Simulation summary

Ra2ZrSnO6 [Fm-3m], neutral Ra-on-Zr antisite, 40-atom cell, from the pure elements | r²SCAN | energy of formation 11.69 eV